compound; space group; case; functional; remark; result
Cl-for-Ni substitution at the (110) twin interface in MnP-type NiSi; -; solute concentration at the boundary of 1 atom/0.68 nm²; RPBE; "not checked against measurements; the fracture surfaces are metastable"; Rice-Wang change in the work of separation per solute atom (negative if embrittling) (solute at its most stable site on either fracture surface) -5.13 eV
SiCl4 adsorbed on hydroxylated α-Al2O3(0001), with 15.3 bridging OH per nm²; -; coverage 0.73 per nm², intact; rev-vdW-DF2//r2SCAN+rVV10; not checked against measurements; adsorption energy (negative if bound) -0.40 eV
vanadium silicide (VSi2); P6_222; (10-13) face, outer planes as cut: Si2/V/Si2/Si at depths of 0.0/0.3/0.6/0.9 Å; rev-vdW-DF2; not checked against measurements; "surface energy (at mid-range chemical potentials) 2.5 J/m2; surface energy (Si-poor limit) 2.5 J/m2; surface energy (Si-rich limit) 2.5 J/m2"
H-passivated Si0.75Ge0.25(001)-2×1, except at the reaction site; -; reaction SiH2Cl2(g) → SiH2Cl* + Cl* (dissociative adsorption) at the two atoms of one dimer (bare Si and bare Si), 2.41 nm² supercell; HSE06-D3(BJ)//r2SCAN+rVV10; "not checked against measurements; one random arrangement of the alloy"; "adsorption energy before reaction (negative if bound) -0.52 eV; reaction energy (from the separated reactants to the product) -2.57 eV"
alpha-quartz SiO2; -; substitutional C on the Si site (C_Si); HSE06; -; lowest stable charge -2 e
amorphous In-Ga mixed oxide with a molar In-to-Ga ratio of 1:2; -; "O atom (bonded to 1 In and 2 Ga; 3.69 Å from the defect) at an O vacancy holding two H (charge 0; as two H on metals; the missing O was bonded to 4 Ga; nearest metals Ga at 1.6 Å, Ga at 2.1 Å, Ga at 2.3 Å, Ga at 2.3 Å and Ga at 3.2 Å)"; HSE06 on r2SCAN geometries; "such values missed their lab check; a learned potential made the glass"; quadrupole coupling C_Q of ¹⁷O 4.94 MHz
ordered Hf0.5Zr0.5O2; Pc; C-F pair (C_O–F_O), ordered alloy, lowest-energy configuration for each charge state; r2SCAN; not checked against measurements; "lowest principal value of the elastic dipole (positive if it expands the crystal) (charge -1, Fermi level at the valence band top) 2.6 eV; middle principal value of the elastic dipole (positive if it expands the crystal) (charge -1, Fermi level at the valence band top) 12.0 eV; highest principal value of the elastic dipole (positive if it expands the crystal) (charge -1, Fermi level at the valence band top) 14.3 eV"
the hcp Ru(0001) / 4 atomic planes of hcp Re(0001) / hcp Ru(0001) junction; -; listed from the bottom up, strained by up to 1.3%, close-packed rows parallel; r2SCAN; an idealized interface; "net Bader charge per area of the lower Ru -1.7 e/nm²; net Bader charge per area of the Re 3.3 e/nm²; net Bader charge per area of the upper Ru -1.7 e/nm²"
low-density amorphous structure of InGaZnO4 at 5.24 grams per cubic centimetre; -; O atom (bonded to 2 In and 1 Ga at 1.84 to 2.14 Å), pristine structure from quench run 7; HSE06 on r2SCAN geometries; "such values missed their lab check; a learned potential made the glass"; quadrupole coupling C_Q of ¹⁷O 5.28 MHz
amorphous sp²-bonded BN; -; reaction B-N + NH3 → B-NH2 + H-N of one molecule with one B-N bond, at one 1.46 Å bond picked as typical, with the attacked B bonded to 3 N, and the leaving N to 3 B at angles of 106° and 128° to the bond, with the molecule beside it, before it reacts; r2SCAN+rVV10; "the glass is a bond-switching model; other bonds change too; the molecule is no longer intact at the start"; "Bader charge of the attacked B 2.28 e; Bader charge of the leaving N -2.23 e; Bader charge of the molecule's N -1.45 e; Bader charge of the transferred H 0.52 e"
gaseous [V(NEtMe)4]2; -; -; PBE0-D3(BJ); a ground state's spin is unsure; "V-N distance (centre to ligand) 1.862 Å; intrinsic atomic orbital charge on the central V 1.28 e; Bader charge on the central V 1.95 e; distance between the two central atoms 6.736 Å"
an O vacancy in a stack of monoclinic HfO2(010) between W(110) electrodes with 5.6 more O per nm²; -; 1.8 Å from the electrode's outer plane at interface 1, at a site bonded to 2 Hf + 2 W, 9.4×10¹³ per cm²; PBEsol; one site in one model; number of Bader electrons that the electrode gains from the defect 1.09